- trigonal In1 O3 Si1 (No. 162): hybrid DFT (HSE06) calculated bandgap 4.3 eV
- tetragonal Ba3 Nb2 S7 (No. 139): linear response in r2SCAN λ_e-ph 0.31
- ZrNbHgC (P63mc), (0001) surface: DFT (r2SCAN) surface energy γ 1.5 J m⁻²
- cubic Cd4 O1 S3 (No. 215): DFT (r2SCAN) average volume per atom 23 Å^3/atom